1. Zn(NH₃)CN₂ in Pna2₁, orthorhombic: r2SCAN+rVV10 net magnetic moment μ 0.00 μB/atom
2. Ba2 Cu1 Na1 O4 in I4/mmm, tetragonal: HSE06 computed minimum vertical gap between the valence and conduction bands 2.64 eV
3. Cs2 F1 Nb1 O3 in Cm, monoclinic: G₀W₀@r2SCAN smallest direct energy gap from single-shot GW with r²SCAN orbitals and eigenvalues 5.41 eV, lowest direct bandgap relative to the fundamental bandgap (one-shot GW from r2SCAN) 1.00 eV
4. Sb4 Tb2 Zn1 in P4̄m2, tetragonal: r2SCAN+rVV10 (remark: 4f moments left out) net magnetic moment μ 0.00 μB/atom
5. Ir1 Rh1 in R3̄m, rhombohedral: time-dependent r2SCAN energy of the dominant peak in the electron energy-loss spectrum from time-dependent DFT 34.0 eV
6. B6 Co2 Gd1 in Immm, orthorhombic: r2SCAN formation energy with respect to competing phases 43 meV per atom, Fermi-level density of states 0.28 per eV per atom
7. Br6 Cu2 Zr1 in Cm, monoclinic: r2SCAN clamped-ion permittivity ε_∞ computed with the r2SCAN functional 4.59
8. Ge1 La1 Li1 S4 in P2₁, monoclinic: r2SCAN ΔH_f -1.43 eV atom⁻¹